the reaction cyclo[CH2CH2CH2CH2CHCH]* → cyclo[CH2CH2CH2CHCHCH]* + H* on Cu(111) | harmonic transition-state theory on RPBE//rev-vdW-DF2 (remark: the reactant is unbound in this method, so this means little) | log10 k_f(200 °C) in s⁻¹: -1.4 | log10 k_f(300 °C) in s⁻¹: 1.0 | log10 k_f(400 °C) in s⁻¹: 2.7
Ga2O3 in the amorphous phase, O atom (neighbours Ga at 1.87 Å (which has 4 O), Ga at 1.89 Å (5 O), Ga at 1.89 Å (4 O); 3.48 Å from the defect) at an O vacancy holding two H (charge 0; as two H on metals; the missing O was bonded to 3 Ga; nearest metals Ga at 1.6 Å, Ga at 1.8 Å, Ga at 2.7 Å, Ga at 2.8 Å and Ga at 3.4 Å) | LAK ΔSCF on r2SCAN geometries (remark: not checked against measurements; a learned potential made the glass) | oxygen 1s core-level binding energy minus its mean value in the film without defects: 0.97 eV
amorphous indium gallium zinc oxide with an atomic ratio of In:Ga:Zn = 2:1:1, O atom (bonded to 3 In and 1 Zn; 2.75 Å from the defect) at interstitial H (charge -1; as H on metal; nearest metals Zn at 1.6 Å, Ga at 1.8 Å, In at 3.0 Å, In at 3.2 Å and Zn at 3.3 Å) | r2SCAN (remark: not checked against measurements; a learned potential made the glass; usually not the lowest form at this charge; without the cell's charged background, about 0.2 eV higher per unit of positive charge; with the core hole its sign may differ) | initial-state oxygen 1s core-electron binding energy minus its mean value in the film without defects: -0.36 eV | O 1s BE shift (initial state only, same atom, defective minus pristine): -0.14 eV
gaseous MoMe2, name: dimethylmolybdenum | binary-encounter-Bethe (BEB) theory on Hartree-Fock orbitals with an ωB97M-V threshold (remark: not checked against measurements; Hartree-Fock's electronic state may differ from DFT's) | maximum of the total ionization cross section σ_ion(E) for electron collisions: 12.1 Å² | peak position of the electron-impact ionization cross section: 68 eV
SiH3Cl adsorbed on bare Rh(111), coverage 1.01 per nm², reacted: split into SiCl (on Rh) and 3 × H (on Rh), 3 Si-H bonds opened | r2SCAN+rVV10 | nonlocal dispersion contribution to the adsorption energy: -0.39 eV
low-density amorphous structure of InGaZnO4 at 5.53 grams per cubic centimetre, O atom (of a hydroxyl; neighbours Ga at 1.88 Å (which has 4 O), Zn at 2.09 Å (4 O), Zn at 2.12 Å (5 O); H at 0.976 Å; 0.98 Å from the defect) at interstitial H (charge +1; as a hydroxyl; nearest metals Ga at 2.3 Å, Zn at 2.6 Å, Zn at 2.7 Å, Ga at 2.9 Å and In at 3.1 Å) | r2SCAN ΔSCF (remark: a learned potential made the glass; without the cell's charged background, about 0.2 eV higher per unit of positive charge) | oxygen 1s core-level binding energy minus its mean value in the film without defects: 2.58 eV
single gas-phase pair of neutral Li and Os atoms, lowest electronic state found, classical scattering by the repulsive part of the potential, by centre-of-mass energy | scalar-relativistic MP2 (remark: not checked against measurements) | σ_MT(E = 100 eV): 2.05 Å² | σ_MT(E = 300 eV): 1.14 Å² | σ_MT(E = 1000 eV): 0.522 Å² | σ_MT(E = 3000 eV): 0.222 Å²
(110) ZnF2 surface, ligand transfer F* + SiCl4 → Cl* + SiFCl3, which hands Cl to a top Zn atom (originally bonded to 5 F), 1.65 nm² cell | r2SCAN+rVV10 | bond distance of the new Cl–Zn bond in the final state: 2.54 Å